Computed values

Cs4TlI4Cl in I4, +1.6% [100] uniaxial strain, lateral dimensions fixed
functional: LAK
computed energy band gap: 4.00 eV

MgV2O6 in C2/m, -2.4% biaxial strain in the (010) plane, other dimensions held
functional: r2SCANh
computed energy band gap: 4.03 eV

beta-cristobalite silicon(IV) oxide in I-42d, under biaxial strain of +1.5% in the (100) plane
functional: DD-RSH-CAM
computed energy band gap: 10.99 eV
experimental value: unstrained SiO2 (amorphous, fused silica): band gap 9.0 eV (298 K)

ZrPdAuSn in F-43m, using the ZrPdCuSn cell parameters
functional: WC
computed energy band gap: 0.00 eV

PbCd2S3 in Imm2, +3% uniaxial strain parallel to [001]
functional: HSE
computed energy band gap: 2.48 eV

LaRu in Pm-3m, using the YRu cell parameters
functional: HSEsol+SOC
computed energy band gap: 0.00 eV

Al4CO4 in Cmc21
functional: DD-RSH-CAM
computed energy band gap: 6.71 eV

monoclinic hafnium(IV) oxide in P2_1/c
functional: DD-RSH-CAM
computed energy band gap: 6.77 eV
experimental value: band gap 5.8 eV (monoclinic)